## trigonal Hf2PdNi3Al2 intermetallic in P3m1
r2SCAN results
electronic DOS in a window of about ±0.2 eV centered on the Fermi energy: 0.560 states/eV per atom

## monoclinic PtTeSe4 in C2/m
LDA results
electronic DOS in a window of about ±0.2 eV centered on the Fermi energy: 0.395 states/eV per atom

## trigonal Pt7Au2 intermetallic in P-31m, (0001) slab, 6.9 Å thick
PBEsol results
electronic DOS in a window of about ±0.2 eV centered on the Fermi energy: 1.832 states/eV per atom

## hexagonal MoNi2 intermetallic in P6/mmm, (10-10) slab, 10.5 Å thick
PBEsol results
electronic DOS in a window of about ±0.2 eV centered on the Fermi energy: 1.108 states/eV per atom

## tetragonal Ti2Rh3 intermetallic in I4/mmm, (001) slab, 7.5 Å thick
LDA results
electronic DOS in a window of about ±0.2 eV centered on the Fermi energy: 0.998 states/eV per atom

## VRu3Ge2 in P4/mmm, (101) surface, 8.5 Å film
r2SCAN results
electronic DOS in a window of about ±0.2 eV centered on the Fermi energy: 0.660 states/eV per atom
highest spin moment of any atom: 0.000 μ_B

## tetragonal Co3Pd intermetallic in I4/mmm, (100) slab, 7.2 Å thick
HISS results
remark: doubtful: the run may have ended in a false, metastable or unconverged electronic or spin state
electronic DOS in a window of about ±0.2 eV centered on the Fermi energy: 0.199 states/eV per atom
spin polarisation near the Fermi level: -14.03 %
highest spin moment of any atom: 2.363 μ_B

## rhombohedral Hf3ZrCN2 in R3m
r²SCAN+SOC results
electronic DOS in a window of about ±0.2 eV centered on the Fermi energy: 0.519 states/eV per atom

## B31 NiSi
PBEsol results
electronic DOS in a window of about ±0.2 eV centered on the Fermi energy: 0.265 states/eV per atom

## BaSr4Zn in P4/mmm
r²SCAN+SOC results
electronic DOS in a window of about ±0.2 eV centered on the Fermi energy: 1.276 states/eV per atom

## Ni2ZrGe2 in I4/mmm, (100) surface, 7.6 Å film
BEEF-vdW results
electronic DOS in a window of about ±0.2 eV centered on the Fermi energy: 0.985 states/eV per atom

## orthorhombic Ni5As2 (nickel arsenide) in Ibam, (010) slab, 11.2 Å thick
BEEF-vdW results
electronic DOS in a window of about ±0.2 eV centered on the Fermi energy: 0.658 states/eV per atom

## Co2PtNi3Al6 in P2/m, (100) surface, 18.3 Å film
PBEsol results
electronic DOS in a window of about ±0.2 eV centered on the Fermi energy: 0.488 states/eV per atom
spin polarisation near the Fermi level: 0.89 %
highest spin moment of any atom: 0.529 μ_B

## orthorhombic TiRuSi (titanium ruthenium silicide) in Pnma, (100) slab, 6.0 Å thick
PBEsol results
electronic DOS in a window of about ±0.2 eV centered on the Fermi energy: 0.730 states/eV per atom

## trigonal MoMnGaC (molybdenum manganese gallium carbide) in P-3m1
HSE06 results
electronic DOS in a window of about ±0.2 eV centered on the Fermi energy: 0.312 states/eV per atom
spin polarisation near the Fermi level: 18.40 %
highest spin moment of any atom: 3.055 μ_B

## hexagonal ZrNi2Sn intermetallic in P63/mmc
PBEsol results
electronic DOS in a window of about ±0.2 eV centered on the Fermi energy: 0.680 states/eV per atom
arithmetic mean of the Voigt and Reuss shear moduli: 71.50 GPa
VRH Young's modulus: 187.0 GPa
single-crystal elastic constant C11: 268.7 GPa
single-crystal elastic constant C12: 134.4 GPa
single-crystal elastic constant C13: 103.4 GPa

## monoclinic Mo2As3 (molybdenum arsenide) in P21/m
TM results
electronic DOS in a window of about ±0.2 eV centered on the Fermi energy: 0.461 states/eV per atom

## trigonal MnHfSb2 (manganese hafnium antimonide) in P-3m1, (10-10) slab, 10.3 Å thick
BLYP results
electronic DOS in a window of about ±0.2 eV centered on the Fermi energy: 0.651 states/eV per atom
spin polarisation near the Fermi level: 6.90 %
highest spin moment of any atom: 3.628 μ_B

## PdZn3 in Pm-3m, (111) surface, 4.4 Å film
r²SCAN+rVV10 results
remark: doubtful
electronic DOS in a window of about ±0.2 eV centered on the Fermi energy: 0.438 states/eV per atom

## tetragonal Ba2MgAu intermetallic in P4/mmm
SCAN+rVV10 results
electronic DOS in a window of about ±0.2 eV centered on the Fermi energy: 1.048 states/eV per atom

## tetragonal CaPd2InGa intermetallic in P4/nmm, (100) slab, 6.5 Å thick
HSEsol results
electronic DOS in a window of about ±0.2 eV centered on the Fermi energy: 0.316 states/eV per atom

## trigonal Mg2YAs2 (magnesium yttrium arsenide) in P-3m1
HSE06 results
electronic DOS in a window of about ±0.2 eV centered on the Fermi energy: 0.279 states/eV per atom

## cubic Ni4CuSe8 (nickel copper selenide) in F-43m, (001) slab, 14.8 Å thick
HSE12 results
electronic DOS in a window of about ±0.2 eV centered on the Fermi energy: 0.177 states/eV per atom

## monoclinic Au8Ga3Sn2 intermetallic in C2/m, (100) slab, 6.7 Å thick
BEEF-vdW results
remark: doubtful
electronic DOS in a window of about ±0.2 eV centered on the Fermi energy: 0.379 states/eV per atom

## orthorhombic Ba6Mg2In intermetallic in Fmmm, (100) slab, 9.1 Å thick
PBEsol results
electronic DOS in a window of about ±0.2 eV centered on the Fermi energy: 1.080 states/eV per atom

## hexagonal Ba4PdCuZn2 intermetallic in P-6m2, (11-20) slab, 4.5 Å thick
r2SCAN results
remark: doubtful
electronic DOS in a window of about ±0.2 eV centered on the Fermi energy: 0.795 states/eV per atom

## rhombohedral Cu2Ni3Ge2 (copper nickel germanide) in R-3m
r2SCAN results
electronic DOS in a window of about ±0.2 eV centered on the Fermi energy: 0.427 states/eV per atom

## tetragonal Nb2VAu2 intermetallic in I4/mmm, (001) slab, 22.8 Å thick
mBEEF results
electronic DOS in a window of about ±0.2 eV centered on the Fermi energy: 0.783 states/eV per atom

## tetragonal ScTiNi2 intermetallic in P4/mmm, (110) slab, 6.4 Å thick
HSE06 results
electronic DOS in a window of about ±0.2 eV centered on the Fermi energy: 0.470 states/eV per atom

## Mn3N in P-6m2
PBEsol results
electronic DOS in a window of about ±0.2 eV centered on the Fermi energy: 0.666 states/eV per atom
⟨v_F⟩: 3.415 10⁵ m/s

## HfZrCN in I-4m2
OFR2 results
electronic DOS in a window of about ±0.2 eV centered on the Fermi energy: 0.232 states/eV per atom

## (110)-oriented monoclinic Ge2SbTe4 surface in C2/m, 3.9 Å thick
HSEsol results
electronic DOS in a window of about ±0.2 eV centered on the Fermi energy: 0.381 states/eV per atom